[r2SCAN+rVV10] SrMgO2 (space group P4/nmm, no. 129): volume = 13.5 A^3/atom